Simulation summary

Q: What does DFT-r2SCAN give for interstitial O near the interface of SiO2 on Si(110) (1.7 Å into the Si from interface 1, bonded to 2 Si at charge 0, bonded to 2 Si at charge -2) (remark: one site in one model; shallow levels aren't counted; the defect moves or rebonds away from this site)?
A: The most stable charge state over the full Si bandgap is 0.00 e.

Q: What does DFT-PBEsol give for the band of the O-H stretch of hydrogen-bonded OH bonded to Si (the higher in wavenumber of 2 such; one mode per cell) at the reacting site before the step Sn-O-H* + HfCl4 → Sn-O-HfCl3* + HCl (earlier: SnCl4 binds at O-H and loses Cl as HCl, then H2O replaces the grafted group's Cl with OH, releasing HCl (three times)) on OH-terminated α-cristobalite SiO2(101) with 4.9 single Si-OH groups per nm² (1.6 nm² cell) (remark: such values missed their lab check in r2SCAN+rVV10)?
A: The harmonic frequency is 3196 cm-1.

Q: What does DFT-PBEsol give for the band of the Hf-O stretch of OH bonded to Hf (one mode per cell) at the reacting site before the step O-H* + O-Hf(OH)3* → (O)2Hf(OH)2* + H2O (earlier: HfCl4 binds at O-H and loses Cl as HCl, then H2O replaces the grafted group's Cl with OH, releasing HCl (three times)) on hydroxylated monoclinic HfO2(-111), with 2.3 terminal OH and 2.3 bridging OH per nm² (1.3 nm² cell) (remark: not checked against measurements)?
A: The out-of-plane IR intensity per cell is 0.5 km/mol.

Q: What does PBEsol (partly with r2SCAN force constants) + T-matrix give for a Gd substitutional on Ga in wurtzite GaN [P6_3mc, No. 186] (neutral) (remark: not checked against measurements; from a small supercell, whose images affect the defect strongly)?
A: The lowest resonance frequency in phonon scattering from the phase shifts, including broad resonances is 2.5 THz.

Q: What does r2SCAN on HSE06 geometries give for Ti on La's site in hexagonal La2O3 [P-3m1] (charge 0, spin 1/2, about Cs symmetry, nucleus: O with 1 Ti at 2.03 Å and 3 La at 2.45 to 2.51 Å, 2.03 Å from the atom with the most spin) (remark: in a test radical the isotropic part was over 25% off the all-electron value)?
A: The isotropic hyperfine parameter a for ¹⁷O is -2.25 MHz and the anisotropic part b of the ¹⁷O hyperfine interaction (A∥ = a_iso + 2b) is -4.51 MHz.

Q: What does rev-vdW-DF2 give for the MnP-type RhSi(011) slab in which one Rh atom 3.3 Å below the Si-terminated surface is replaced by H (axes b < a < c, H sits at the side of the vacancy, whose formation is included)?
A: The h_H above the clean-surface top atomic plane is -3.54 Å, the displacement Δr of H from its nominal lattice site is 1.27 Å, the d_min(H–Rh) is 1.69 Å, the d_min(H–Si) is 1.76 Å, the Bader charge of the hydrogen atom is -0.31 e and the maximum host-atom displacement is 0.32 Å.

Task: estimate the DFT-PBEsol result for the band of the twist of GeH2 bonded to two Ge (one mode per cell) at the reacting site after the step Ge2H6(g) → Ge2H5* + H* (at the two atoms of one dimer (bare Ge and bare Ge)) on clean, 2×1-reconstructed (001) face of silicon (2.4 nm² cell) (remark: not checked against measurements; the product may have lower forms; rough, from few k-points).
Answer: infrared band strength per cell, summed over the two in-plane axes 15 km/mol

Task: estimate the DFT-r2SCAN result for Hf at the (10-12)[1-210] symmetric tilt grain boundary in hcp Ru (one solute atom per 0.69 nm²) (remark: not checked against measurements).
Answer: ΔE_seg,FS from substitutional bulk Ru, minimum-energy site on either fracture surface, negative if bound -1.12 eV

Task: estimate the ωB97X-D3(BJ) result for gaseous IrH2(Me-amd)(CO) (Me-amd: N,N'-dimethylacetamidinate).
Answer: molecular dipole moment 4.60 D

Q: What does RPBE give for Cl diffusion along the coincidence interface of Rh(111) with β-Si3N4(0001) (matched at 25:3 surface cells, rotated by 30°, Si3N4 strained by 2% and 2%) (remark: the same calculation in r2SCAN missed its lab check; an idealized interface)?
A: The energy difference between substitutional Cl and the most stable state of Cl there is 0.20 eV, the relative energy of the substitutional Cl–vacancy pair on Rh sites, referenced to the most stable Cl state there is 0.00 eV and the energy of the Cl interstitial/interstitialcy relative to the lowest-energy Cl configuration there is 0.86 eV.

Task: estimate the r2SCAN+rVV10 result for a C atom (in CH3; bonded to 3 H, and to Pt of the surface) of the adsorbed product of the step InMe3 → InMe2* + Me* on uncovered (111) face of platinum (coverage 0.94 per nm²) (remark: the program warned about the relaxation's electronic state; the product may have lower forms).
Answer: bond length d(C-H) 1.09 Å, C–Pt bond length to the surface 2.05 Å and vertical position with respect to the top non-H surface atom prior to adsorption 2.3 Å

Task: estimate the DD-RSH-CAM result for a vanadium substitutional on Li in trigonal LiNbO3 (remark: less sure for a partly filled d or f shell; the carriers may be the host's own; a charge may not be stable; this method missed its lab check).
Answer: ε(0/-2) − E_v 5.44 eV and E_c − ε(0/-2) 0.76 eV